Calculations on the (001) surface of Mn2Ni4Zn3 (C2/m) (7.4 Å film) with HSE06 (remark: doubtful: it includes the strain energy of another functional's geometry) yield a γ_surf of 1.50 J/m².

Experiment gives undoped Ga2S3 (Cc) a band gap of 2.8 eV. With optB86b-vdW, we obtain for a Rh(Ga) center (site 2 of 2) in hexagonal Ga₂S₃ (P6₁) (site fraction 1/12) a calculated widest gap in the density of states around EF of 0.778 eV and a calculated gap between the highest occupied and lowest unoccupied levels of 0.778 eV.

With HISS, we obtain for a (010)-oriented ordered Mg₀.₅Zn₀.₅S surface (Pnma) (7.3 Å thick) (remark: doubtful: the cells may differ in a second way, such as a distortion that only some of them made, so their differences needn't come from the stated change) a calculated Eg of 4.41 eV.

Calculations on the (110) surface of Sr4AuGa (P4/mmm) (8.2 Å film) with PBEsol (remark: doubtful) yield a N(E) within ~0.2 eV of EF of 1.059 states/eV per atom.